Computed values

K2VO2S (space group Cmcm) by r2SCAN+rVV10 => bulk modulus 47 GPa
rhombohedral DyZr3N2 (space group No. 166) by r²SCAN => volume 17 Å³/atom